Calculated properties

At the r²SCAN+rVV10 level, the reaction Ru(EtCp)2 → C14H17Ru* + H* (by C-H scission; Ru(EtCp)2 = bis(ethylcyclopentadienyl)ruthenium) at a full inhibitor layer of butanethiol (bound by BuSH → C4H9* + S* + ½ H2; 2.7 per nm²), less one molecule per cell, on bare W(110) (1.48 nm² cell) shows a reacting C-H distance at the transition state of 1.58 Å, a reacting H-W distance at the transition state of 1.83 Å and a reacting C-W distance at the transition state of 2.24 Å. According to r²SCAN+rVV10, the reaction Ru(EtCp)2 → C14H17Ru* + H* (by C-H scission; Ru(EtCp)2 = bis(ethylcyclopentadienyl)ruthenium) at a full inhibitor layer of trichloro(propyl)silane (bound by Si(nPr)Cl3 → SiC3H7Cl* + 2 Cl*; 1.3 per nm²), less one molecule per cell, on pristine Ru(0001) (simulation cell cross-section 1.57 nm²) has a reacting C-H distance at the transition state of 1.55 Å, a reacting H-Ru distance at the transition state of 1.76 Å and a reacting C-Ru distance at the transition state of 2.08 Å. At the r²SCAN+rVV10 level, the reaction Hf(NMe2)4 → C8H23HfN4* + H* (by C-H scission; Hf(NMe2)4 = tetrakis(dimethylamido)hafnium) at a full inhibitor layer of aniline (bound by aniline → C6H6N* + ½ H2; 2.0 per nm²), less one molecule per cell, on pristine Co(0001) (simulation cell cross-section 1.47 nm²) shows a reacting C-H distance at the transition state of 1.87 Å, a reacting H-Co distance at the transition state of 1.77 Å and a reacting C-Co distance at the transition state of 3.28 Å. At the r²SCAN+rVV10 level, the reaction Hf(NMe2)4 → C8H23HfN4* + H* (by C-H scission; Hf(NMe2)4 = tetrakis(dimethylamido)hafnium) at a full inhibitor layer of hexafluoroacetylacetone (enol) (bound by Hhfac → C5HO2F6* + ½ H2; 2.7 per nm²), less one molecule per cell, on pristine Cu(111) (simulation cell cross-section 1.48 nm²) (remark: an unconfirmed saddle; the inhibitors move aside, over an unknown barrier) shows a reacting C-H distance at the transition state of 1.63 Å, a reacting H-Cu distance at the transition state of 1.85 Å and a reacting C-Cu distance at the transition state of 2.98 Å. According to r²SCAN+rVV10, the reaction Ru(tmm)(CO)3 → C7H5O3Ru* + H* (by C-H scission; Ru(tmm)(CO)3 = tricarbonyl(trimethylenemethane)ruthenium) at a full inhibitor layer of butanal (bound by butanal → C4H7O* + ½ H2; 5.9 per nm²) on pristine Mo(110) (simulation cell cross-section 1.54 nm²) (remark: an unconfirmed saddle; the inhibitors move aside, over an unknown barrier) has a reacting C-H distance at the transition state of 1.51 Å, a reacting H-Mo distance at the transition state of 1.86 Å and a reacting C-Mo distance at the transition state of 2.14 Å. At the r²SCAN+rVV10 level, the reaction Mo(NMe2)4 → C8H23MoN4* + H* (by C-H scission, on the surface's metal atoms; Mo(NMe2)4 = tetrakis(dimethylamido)molybdenum) at a full inhibitor layer of bis(dimethylamino)dimethylsilane (bound by SiMe2(NMe2)2 → SiC4H12N* + C2H6N*; 1.1 per nm²), less one molecule per cell, on bare TiN(100) (1.78 nm² cell) shows a reacting C-H distance at the transition state of 1.63 Å, a reacting H-Ti distance at the transition state of 1.86 Å and a reacting C-Ti distance at the transition state of 2.33 Å.